[DFT-PBE] Fe2P-type Pt2Ge, (10-10) surface plane, 17.7 Å thick: average DOS within approximately ±0.2 eV of the Fermi level = 0.277 states/eV per atom